Calculated properties

Task: estimate the r2SCAN result for a freestanding 0.62 nm thick membrane with (111) surface orientation, made of Cu (space group No. 225) (3-atomic-layer slab, ordered H adsorption on the top side at a coverage of 9 × 10¹⁴ atoms/cm²) (remark: not checked against measurements).
Answer: E_ads per H atom (vs. ½ H2, negative = exothermic, ZPE excluded) -0.27 eV

Task: estimate the transition-state theory on PBEsol with r²SCAN+rVV10's prefactor result for an isolated Mo adatom on one pseudomorphic Mo layer grown on W(110) (remark: not checked against measurements; the added element's arrangement is assumed).
Answer: rate constant k_hop(25 °C) per path, easiest direction 40 s⁻¹, rate constant k_hop(100 °C) per path, easiest direction 5600 s⁻¹, rate constant k_hop(250 °C) per path, easiest direction 1.6e+06 s⁻¹ and rate constant k_hop(400 °C) per path, easiest direction 3.6e+07 s⁻¹

Q: What does r²SCAN + transition-state theory give for an O vacancy in amorphous InGaZnO4 (cooled at 3 K/ps) (168-atom sample no. 6) (remark: a learned potential made the glass; not checked against measurements)?
A: The activation energy of the defect's diffusivity at charge +2, 100 to 400 °C is 1.33 eV and the log₁₀(D₀ / cm² s⁻¹) for charge state +2, 100–400 °C is -1.4.

Task: estimate the PBEsol + Boltzmann transport with a constant relaxation time result for Sn3CuZr5 (space group No. 193) (after r2SCAN structural relaxation) (remark: the same calculation in r2SCAN missed its lab check on Hall coefficients for a constant mean free path; a component's sign depends on the scattering that is assumed; may not be converged; so anisotropic that a polycrystal's value can lie far from the mean).
Answer: weak-field ordinary Hall coefficient at 295 K with the magnetic field along the a axis -1.18 ×10⁻¹⁰ m³/C, low-field ordinary RH (295 K, H ∥ c) 2.61 ×10⁻¹⁰ m³/C and ordinary Hall coefficient R0 in the weak-field limit at 295 K, averaged over directions (negative for electron-like carriers) 0.083 ×10⁻¹⁰ m³/C

Task: estimate the HSE06 on r²SCAN geometries result for an H atom (neighbours Ga at 1.57 Å (which has 3 O); nearest O at 2.26 and 2.42 Å) at an O vacancy holding one H (charge 0; as H on metal; the missing O was bonded to 2 Ga and 1 Zn; nearest metals Ga at 1.7 Å, Ga at 1.8 Å, Zn at 2.4 Å, Ga at 2.9 Å and Ga at 3.1 Å) in Ga-Zn-O in the amorphous phase (Ga:Zn at. ratio 5:1) (remark: a learned potential made the glass; this form is never the stable one in HSE06).
Answer: spin-up minus spin-down s-electron count in the atomic PAW sphere 0.001 electrons

Task: estimate the ωB97M-V/C-PCM//B3LYP-D4 result for the process HCl + Si(OH)4 → H2O + SiCl(OH)3 in the aqueous phase (1 mol dm⁻³ in pure water, undissociated forms, no explicit solvent) (remark: checked against only a few measurements).
Answer: Gibbs free energy of reaction at 25 °C 15.2 kJ/mol

Task: estimate the r2SCAN result for migration of the Ti_Hf–V_Hf pair in m-HfO2 (path: the lowest for long-range travel along one line, charge -4) (remark: a rival form or path lies close; not checked against measurements).
Answer: migration energy Em at ΔV/V0 = -1.5% (hydrostatic) 2.384 eV, migration energy Em at ΔV/V0 = +1.5% (hydrostatic) 2.318 eV, migration energy at -2% biaxial strain in the (001) plane 2.553 eV, migration energy at +2% biaxial strain in the (001) plane 2.100 eV, Em under [100] uniaxial stress at -1% strain 2.381 eV and Em under [100] uniaxial stress at +1% strain 2.349 eV

Q: What does rev-vdW-DF2 give for Al(CH3)I/Al3Ti(110) (Al-terminated)?
A: The sum of net atomic Bader charges over the adsorbate is -0.50 e, the work function change upon adsorption at one adsorbate per 1.4 nm² is 0.15 eV and the top harmonic vibrational frequency of the adsorbed species is 3007 1/cm.

Q: What does RPBE ΔSCF on r²SCAN+rVV10 geometries give for a surface Ti atom (bonded to 5 N, and to N of the adsorbate; 0.2 Å above the adsorbate-free surface's top heavy atom) beside intact adsorbed NO on bare TiN(100) (coverage 0.86 per nm²) (remark: its lab check passed, but had no case like this; its calibration, in a metal, may not carry over)?
A: The binding energy Eb of the titanium 2p3/2 level with respect to the Fermi energy after calibration to one experimental line is 454.61 eV.

Task: estimate the rev-vdW-DF2 result for SiHN(C(CH3)(NCH3))(CH3) adsorbed on Ru(0001).
Answer: internal Si-H bond length of the adsorbate 1.51 Å

Q: What does detailed balance with unit sticking on r²SCAN+rVV10//rev-vdW-DF2 give for Al(CH2CHCH2)(C2H5)2 adsorbed on the Al/Co-terminated CoAl(110) surface (remark: the same calculation in rev-vdW-DF2 missed its lab check on binding energies; a bond is so stretched that an adsorbate may be little more than its pieces; the slab's lower magnetic state isn't used)?
A: The log10 of the rate constant for desorption in s⁻¹ at 200 °C is -14.1, the log10 of the rate constant for desorption in s⁻¹ at 300 °C is -8.5 and the log10 of the rate constant for desorption in s⁻¹ at 400 °C is -4.5.

Q: What does r2SCAN give for Ag (space group No. 225) ([110] tensile deformation with full transverse and shear relaxation)?
A: The transverse strain along [001] at 8.8% tensile strain is -7.7 % and the transverse strain along [001] at 10% tensile strain is -9.0 %.

Q: What does rev-vdW-DF2//r²SCAN+rVV10 give for a rearranged form of bare β-Ga2O3(010), after replacing 7.3 O per nm² by S (1.37 nm² supercell) (remark: a rebuilt layer, which a real surface needn't reach)?
A: The vacuum level shift relative to the unmodified surface, referenced to the electrostatic potential deep in the slab is -0.70 eV.

Task: estimate the r²SCAN+rVV10 result for Cu_5 on bare Ge(100)-p(2×2) with tilted (buckled) dimers (lowest-energy geometry found, no chemical reaction with the support) (remark: this method missed its lab check; an atom lies within the surface; may include a change of the surface itself; includes the cost of raising sunken adatoms to the surface).
Answer: per-atom dissociation energy of the supported cluster into isolated adatoms 0.36 eV and binding energy of one atom to the rest of the adsorbed cluster, relative to an isolated adatom (positive if bound) 0.43 eV

Q: What does r2SCAN give for a perfect crystal of CsCl-type IrAl (stretched perpendicular to the (111) plane at 0 K, zero lateral and shear strain, smallest unit cell, which cannot slip, positive values tensile)?
A: The normal stress at 18% elongation is 34.7 GPa, the normal stress at 21% elongation is 35.8 GPa, the normal stress at 24% elongation is 36.4 GPa, the normal stress at 27% elongation is 36.6 GPa, the normal stress at 28.5% elongation is 36.6 GPa and the normal stress at 29.25% elongation is 36.6 GPa.

Q: What does rev-vdW-DF2//r²SCAN+rVV10 give for the reaction butanal → C4H7O* + H* (by C-H scission) on clean Mo(110) (surface cell area 1.12 nm²) (remark: r2SCAN+rVV10 missed its lab check on barriers)?
A: The surface reaction barrier starting from the adsorbed state is 0.26 eV and the transition-state energy relative to the separated reactants is -2.04 eV.

Q: What does r2SCAN give for the C_i-O_Ir defect pair (O off-center) in Ir (space group No. 225) (supercell of 108 sites, d(C–O) = 5.16 Å, no host neighbors in common, CN(C–Ir) = 6, CN(O–Ir) = 3)?
A: The displacement of O from the ideal lattice site is 1.11 Å.

Q: What does ωB97X-D3(BJ) give for gaseous Sn(allyl)Cl3⁺ (doublet, rearranged, cation of: (allyl)trichlorotin)?
A: The ZPVE is 2.005 eV.

Task: estimate the RPBE on r²SCAN geometries result for Na_Si in TaSi2 (space group No. 180) (remark: not checked against measurements).
Answer: solution energy of Na relative to bulk Na and bulk Si 3.12 eV

Q: What does LAK on r²SCAN geometries give for an O atom (bonded to 4 In; 2.86 Å from the defect) at interstitial H (charge -1; as H on metal; nearest metals Ga at 1.9 Å, In at 2.0 Å, Zn at 2.5 Å, In at 3.0 Å and In at 3.1 Å) in non-crystalline In–Ga–Zn oxide with [In]:[Ga]:[Zn] = 2:1:1 (remark: such values missed their lab check; a learned potential made the glass; usually not the lowest form at this charge)?
A: The ¹⁷O QCC (C_Q) is 1.98 MHz.

Task: estimate the r²SCAN+rVV10 result for interstitial H at the coincidence interface of Al3Sc(111) with two sheets of graphene (1 solute per 0.87 nm², 3:16 surface-cell coincidence, twist 30°, graphene strain 1.8% and 1.8%) (remark: not checked against measurements; an idealized interface, with no sites tried inside the graphene).
Answer: E_seg^FS, interstitial solute from bulk Al3Sc to the Al3Sc fracture surface (negative = bound) -1.20 eV

Task: estimate the RPBE//r²SCAN+rVV10 result for the etch step (*O)2SiF(OH) + HF(g) + HF(g) → (*O)SiF2(OH) + *OH + HF(g) (HF breaking the Si-O back bond, with a second HF as the proton's relay) on amorphous SiO2 with a surface OH concentration of 4.1 × 10¹⁴ cm⁻² (initial first coordination shell of one Si: F at 1.59 Å and O at 1.59, 1.61, 1.63 Å, in-plane cell area 1.45 nm²) (remark: r2SCAN+rVV10 missed its lab check on barriers; a better way to the gas may need less; one patch of a glass that a learned potential made; one site of one small amorphous model; the reference surface relaxed to a lower form; the surface is metastable, as it has a lower form).
Answer: highest overall barrier between any state and a later state, with the desorption step counted 1.05 eV

Task: estimate the ωB97M-V/SMD//B3LYP-D4 result for the aqueous oxidation of the Si-Si bond of Si(OSiH3)3-SiH3 (a cluster model of silicon under its native oxide) by HO2⁻ (extra explicit H2O: 3, etchant: 1 mol/L, reaction type: multistep oxidation) (remark: this method missed its lab check; the change with temperature is unreliable; rough, as its top isn't a saddle).
Answer: ΔG‡(80 °C, largest rise from reactants or any earlier minimum) 47.0 kJ/mol and log10 of the reaction rate per bond in 1/s from the Eyring equation at 80 °C with 1 M etchant 5.9

Task: estimate the rev-vdW-DF2 result for the conversion of adsorbed TiI4 and adsorbed SiCl3 into adsorbed TiI3 and adsorbed SiCl3I on Si-terminated C54-TiSi2(111) (remark: this method missed its lab check; close to its periodic image, so may depend on the cell's size; only an estimate, as no saddle converged; further bonds break past the saddle).
Answer: activation energy relative to the separately adsorbed reactants 0.58 eV